{"formula": "HfCp2Cl2 adsorbed on bare θ-TaN(0001), ending in Ta", "case": "coverage 1.12 per nm², intact", "xc": "rev-vdW-DF2", "remark": "partly dissociated, with a bond stretched by over 18%; the surface is metastable, as it has a lower form; at best metastable, as a reacted form is lower in r2SCAN+rVV10", "shortest C-Ta bond length between adsorbate and surface [angstrom]": 2.11}